Computed values

[LAK on r2SCAN geometries] amorphous InGaZnO4 of low density (5.24 g/cm³), O atom (bonded to 1 In, 1 Ga and 2 Zn; 2.99 Å from the defect) at an O vacancy (charge +2; the missing O was bonded to 1 In, 1 Ga and 2 Zn; nearest metals In at 2.3 Å, Zn at 2.4 Å, Zn at 2.5 Å, Ga at 2.8 Å and Zn at 3.4 Å) (remark: such values missed their lab check; a learned potential made the glass): C_Q(¹⁷O) = 3.85 MHz